r2SCAN ΔSCF on r2SCAN+rVV10 geometries gives a surface W atom (bonded to 10 W, and to Br of the adsorbate; level with the adsorbate-free surface's top heavy atom; one of 2 alike) beside intact adsorbed HBr on clean W(110) (θ = 0.88 nm⁻²) (remark: its lab check passed, but had no case like this; at best metastable, as a reacted form is lower) a BE(W 4f7/2) relative to the Fermi edge with single-line experimental calibration of 31.22 eV, an E$_B$(W 4f7/2) − E$_B$(substrate W 4f7/2) of -0.17 eV, a ΔBE_initial(W 4f7/2) vs. substrate peak of 0.00 eV and a relaxation contribution to the W 4f7/2 chemical shift with respect to the substrate peak of -0.17 eV.